Calculated properties

rutile (TiO₂), substitutional H on the O site
functional: HSE06
remark: further charges may be stable
transition level above valence band (+1/0): 3.06 eV
transition level below conduction band (+1/0): 0.34 eV
experiment: TiO2 (phase not stated): defect level below the conduction band 0.02 eV (for H, shallow donor)